Simulation summary

With RPBE, we obtain for the chlorine-containing [11̄0] symmetric tilt boundary Σ11(113) in bcc tungsten (GB solute coverage = 1.0 atoms nm⁻²) (remark: the same calculation in r2SCAN missed its lab check) an energy change on moving the solute from its most stable bulk W site to the most stable segregation site (negative if bound) of -2.80 eV.